First-principles data

Formula & Space group & Case & Method & Result \\
\hline
B1 TaC(100) surface & - & sites: 1 & RPA, on RPBE's structures & adsorption energy of O in the RPA -0.45 eV \\
RhSb2 & P21/c & (100) surface, sites: 1 & RPA, on RPBE's structures & adsorption energy of O in the RPA 1.07 eV; adsorption energy of OH in the RPA 0.13 eV; adsorption energy of O less that of OH in the RPA 0.94 eV \\
sudburyite (PdSb) & P63/mmc & (10-10) surface, sites: 1 & RPA, on RPBE's structures & adsorption energy of O in the RPA 1.41 eV; adsorption energy of OH in the RPA 0.43 eV; adsorption energy of O less that of OH in the RPA 0.98 eV \\
Pd4Ag3Hg intermetallic & R-3m & (0001) facet, sites: 1 & RPA, on RPBE's structures & adsorption energy of O in the RPA 1.35 eV; adsorption energy of OH in the RPA 0.57 eV; adsorption energy of O less that of OH in the RPA 0.78 eV \\
Sc2TiN3 & I4/mmm & (001) surface, sites: 1 & RPA, on RPBE's structures & adsorption energy of O in the RPA 0.05 eV \\
PdBi3 intermetallic & P2/c & (100) facet, sites: 1 & RPA, on RPBE's structures & adsorption energy of O in the RPA 1.49 eV; adsorption energy of OH in the RPA 0.72 eV; adsorption energy of O less that of OH in the RPA 0.77 eV \\